Calculated properties

InSi19C20 in R3m
functional: AM05
remark: doubtful: the moment doesn't fit the electron count, so bands are partly filled on this k-mesh
maximum site-projected spin moment: 0.085 μB

Sn2HfGeN4 in Cm, Sb dopant on a Ge site, 1 in 4
functional: PBE
maximum site-projected spin moment: 0.133 μB

Ga3Al2Sb5 in Cm, neutral vacancy on the Ga sublattice (site 2 of 3), 30-atom cell
functional: PBEsol+D3(BJ)
maximum site-projected spin moment: 0.069 μB

cubic perovskite SrTiO3, neutral vacancy on the Sr sublattice, 35-atom cell
functional: PBE
maximum site-projected spin moment: 0.104 μB